Calculated properties

| Compound | Space group | Functional | Calculated smallest direct gap [eV] |
|---|---|---|---|
| tetragonal calcium disulfide | I4/mcm, no. 140 | PBEsol | 1.836 |
| trigonal HfS6Se4Sn4 | P3m1, no. 156 | HSE06+D3(BJ) | 1.743 |